First-principles data

Within LAK on r²SCAN geometries, an O atom (bonded to 1 In and 2 Ga; 3.05 Å from the defect) at interstitial H (charge -1; as a hydroxyl; nearest metals Zn at 2.5 Å, In at 2.8 Å, Ga at 2.9 Å, In at 2.9 Å and Ga at 3.5 Å) in amorphous InGaZnO4 of low density (4.75 g/cm³) (remark: such values missed their lab check; a learned potential made the glass; it may ionize in a larger cell; metals trap two of the electrons, and in HSE06 such forms are almost never as stable as charge +1; includes a lasting rearrangement of the glass) is found to have a quadrupole coupling C_Q of ¹⁷O of 5.08 MHz. Within r²SCAN+rVV10, the reaction Si-O + H2 → Si-H + H-O of one molecule with one Si-O bond in carbon-bridged OSG (SiCOH) with bridging CH2:O = 1:3 (model Si32C16O48H32) (at one 1.63 Å bond picked as typical, with the attacked Si bonded to 4 O, and the leaving O to 2 Si at an angle of 144° to the bond) (remark: this method missed its lab check on reaction energies; the glass is a bond-switching model) is found to have a reaction energy (from the free gas and the empty glass, negative if favourable) of 1.50 eV. dissociative ionization of gaseous SeHF into SeH + F⁺ + 2 e⁻ by electron impact was studied in CCSD(T)//ωB97X-D3(BJ) (remark: not checked against measurements), where its thermochemical threshold energy at 0 K equals 20.60 eV. Within HSE06 hybrid DFT, vacancy-compensated Ba-doped Pca2₁ HfO2, Ba on 3.12% of cation sites and vacancies on 1.56% of O sites (stress-free, one quasi-random Hf31BaO63 cell) (remark: not checked against measurements) is found to have a mean optical permittivity of 4.40.